Calculated properties

Within DD-r²SCAN, the complex formed by a substitutional Sn impurity and a substitutional Zn impurity in Si (net spin 1 μB at charge -1 and 0 μB at charge -2) (remark: such barriers missed their lab check, and real ones can be far lower) is found to have a classical activation energy for electron capture at charge -1, from the CC diagram of 0.01 eV, an electron capture barrier from Marcus theory (initial charge state -1) of 0.02 eV and a Marcus barrier height for hole trapping at the defect with charge -2 of 1.18 eV.